aluminum nitride, nitrogen-site sulfur paired with a nitrogen-site vacancy (S_{N}–V_{N}), charge -1, spin 1/2, about C1 symmetry, nucleus: Al with 2 N at 1.97 to 2.00 Å, 1 S at 2.33 Å and 1 Al at 2.45 Å, 2.81 Å from the atom with the most spin | DD-PBE0 on HSE06 geometries (remark: the isotropic part lacks core polarization) | isotropic ²⁷Al hyperfine coupling a -26.6 MHz | axial ²⁷Al hyperfine coupling b (A∥ = a + 2b) 12.0 MHz